substitutionally Ta-doped Zn2SnO4 (P4122) (12.5% of Zn sites, 3.1×10²¹ cm⁻³) (charge-neutral periodic doping, site bonded to 6 oxygen atoms, cell fixed to the undoped r2SCAN lattice, dopant site symmetry 1, no spin-orbit interaction) was studied in r²SCAN (remark: not checked against measurements; its carriers are neither clearly free nor bound), where its calculated mean energy of the second-lowest majority-spin impurity band in the gap (above the valence band edge) equals 1.82 eV, its calculated bottom of the second-lowest majority-spin impurity band in the gap (above the valence band edge) equals 1.05 eV, its calculated top of the second-lowest majority-spin impurity band in the gap (above the valence band edge) equals 2.17 eV, its filling of the second-lowest majority-spin impurity band in the gap equals 100 %, its share on Ta of the second-lowest majority-spin impurity band in the gap equals 8 % and its share on Ta's neighbors of the second-lowest majority-spin impurity band in the gap equals 41 %.